Calculated properties

[r2SCAN with HSE06 band edges] amorphous ZrO2 with a Ti3Zr metal gate (remark: a learned potential made the glass; doubtful): p-type Schottky barrier height = 4.19 eV
[r2SCAN with HSE06 band edges] amorphous Al2O3 with a NiV metal gate (remark: a learned potential made the glass; doubtful): p-type Schottky barrier height = 4.09 eV